Calculated properties

A Pt interstitial defect (Ptᵢ) in alpha-quartz SiO₂ (P3₂21) (charge +1, spin 1/2, about C2 symmetry, nucleus: Si with 4 O at 1.59 to 1.67 Å, 2.78 Å from the atom with the most spin, mean of 2 alike) was studied in DD-PBE0 on HSE06 geometries, where its spin density integrated over the atom's Voronoi cell equals -0.001 electrons.
The H-vacancy pair (Hᵢ–Vac_{O}) in hexagonal La₂O₃ (P3̄m1) (charge -2, spin 3/2, on the O site with 4 La at a mean 2.39 Å, about C3v symmetry, nucleus: O with 4 La at 2.31 to 2.46 Å, 2.41 Å from the atom with the most spin, mean of 3 alike) was studied in r²SCAN on HSE06 geometries (remark: the ground state is unsure), where its spin density integrated over the atom's Voronoi cell equals 0.133 electrons.
Within r²SCAN on HSE06 geometries, Si-site Ni (NiSi) in 4H-SiC (4H polytype, charge 0, spin 1, on the hexagonal site of Si, about Cs symmetry, nucleus: C with 3 Si at 1.87 to 1.91 Å and 1 Ni at 1.95 Å, 1.95 Å from the atom with the most spin, mean of 2 alike) is found to have a spin density integrated over the atom's Voronoi cell of 0.056 electrons.
Within HSE06, a Ti interstitial defect (Tiᵢ) in beta-Si₃N₄ (charge +1, spin 3/2, about S6 symmetry, nucleus: Si with 4 N at 1.73 to 1.74 Å, 4.53 Å from the atom with the most spin, mean of 6 alike) is found to have a spin density integrated over the atom's Voronoi cell of 0.003 electrons, a p-projected spin magnetization within the atom's PAW sphere of 0.001 electrons and an atomic d spin population ρd (PAW sphere) of 0.001 electrons.
In on Hf's site next to a vacancy of O in monoclinic HfO2 (P21/c) (charge -2, spin 1/2, on the O site with 3 Hf at a mean 2.08 Å, about C1 symmetry, nucleus: Hf with 7 O at 2.08 to 2.23 Å, 3.33 Å from the atom with the most spin) was studied in HSE06, where its spin density integrated over the atom's Voronoi cell equals 0.094 electrons, its p-projected spin magnetization within the atom's PAW sphere equals 0.001 electrons and its atomic d spin population ρd (PAW sphere) equals 0.075 electrons.
Zr-site Sn (SnZr) in monoclinic ZrO₂ (charge +1, spin 1/2, about C1 symmetry, nucleus: Sn with 7 O at 2.03 to 2.41 Å, part of the defect, 2.17 Å from the atom with the most spin) was studied in HSE06, where its spin density integrated over the atom's Voronoi cell equals -0.006 electrons, its PAW-sphere s spin population of the atom equals -0.003 electrons, its p-projected spin magnetization within the atom's PAW sphere equals -0.007 electrons, its atomic d spin population ρd (PAW sphere) equals -0.002 electrons and its f-projected spin magnetization within the atom's PAW sphere equals 0.001 electrons.
The Ga-Ga pair (GaSi–GaSi) in diamond cubic Si (Fd3̄m) (charge -1, spin 1/2, about D3d symmetry, nucleus: Ga with 3 Si at 2.38 Å and 1 Ga at 2.59 Å, part of the defect and with the most spin, mean of 2 alike) was studied in r²SCAN on HSE06 geometries, where its spin density integrated over the atom's Voronoi cell equals 0.235 electrons.
Within r²SCAN on HSE06 geometries, the Si-N pair (SiIn–NO) in bixbyite In₂O₃ (Ia3̄) (charge +3, spin 1/2, on the In site with 6 O at a mean 2.19 Å, about C1 symmetry, nucleus: Si with 4 O at 1.73 to 1.82 Å and 1 N at 1.79 Å, part of the defect, 1.79 Å from the atom with the most spin) is found to have a spin density integrated over the atom's Voronoi cell of -0.002 electrons.
Within r²SCAN on HSE06 geometries, the H-P pair (Hᵢ–P_{Si}) in zinc blende Si₀.₅Ge₀.₅ (an ordered alloy, charge +1, spin 1/2, about C3v symmetry, nucleus: Ge with 1 H at 1.85 Å and 3 Si at 2.36 Å, with the most spin) (remark: this charge is never the stable one) is found to have a spin density integrated over the atom's Voronoi cell of 0.298 electrons.
Within r²SCAN on HSE06 geometries, Cr on Ga's site in InGaZnO4 (P2/m) (Ga and Zn ordered in rows, charge 0, spin 3/2, about Cs symmetry, nucleus: In with 6 O at 2.15 to 2.21 Å, 3.63 Å from the atom with the most spin, mean of 2 alike) is found to have a spin density integrated over the atom's Voronoi cell of 0.003 electrons.
The vacancy-N pair (VO–NO) in sinoite (Si₂N₂O) (charge 0, spin 1/2, about Cs symmetry, nucleus: Si with 1 O at 1.62 Å and 3 N at 1.72 to 1.73 Å, 3.85 Å from the atom with the most spin, mean of 2 alike) was studied in PBEsol on HSE06 geometries, where its spin density integrated over the atom's Voronoi cell equals 0.001 electrons.
Within HSE06, Ga on the As site (GaAs) in zinc blende GaAs (charge -1, spin 1/2, about C3v symmetry, nucleus: Ga with 1 Ga at 2.39 Å and 3 As at 2.46 to 2.50 Å, 2.39 Å from the atom with the most spin, mean of 3 alike) is found to have a spin density integrated over the atom's Voronoi cell of 0.022 electrons, a PAW-sphere s spin population of the atom of 0.002 electrons, a p-projected spin magnetization within the atom's PAW sphere of 0.011 electrons and an atomic d spin population ρd (PAW sphere) of 0.006 electrons.
An As substitutional (AsC) in C (Fd3̄m) (charge 0, spin 1/2, about C3v symmetry, nucleus: C with 4 C at 1.54 Å, 4.64 Å from the atom with the most spin, mean of 3 alike) was studied in r²SCAN on HSE06 geometries (remark: the cell is far too small for this state), where its spin density integrated over the atom's Voronoi cell equals 0.006 electrons.
The H-F pair (Hᵢ–F_{O}) in α-Al₂O₃ (R3̄c) (charge -1, spin 1/2, about C1 symmetry, nucleus: F with 2 Al at 1.82 to 1.95 Å and 1 H at 2.00 Å, part of the defect, 2.87 Å from the atom with the most spin) was studied in r²SCAN on HSE06 geometries (remark: this charge is never the stable one), where its spin density integrated over the atom's Voronoi cell equals 0.071 electrons.
Within DD-PBE0 on HSE06 geometries, a Ti interstitial defect (Tiᵢ) in wurtzite GaN (charge +2, spin 1, about C3v symmetry, nucleus: Ti with 6 N at 2.12 to 2.34 Å and 6 Ga at 2.34 to 2.65 Å, part of the defect and with the most spin) is found to have a spin density integrated over the atom's Voronoi cell of 1.421 electrons.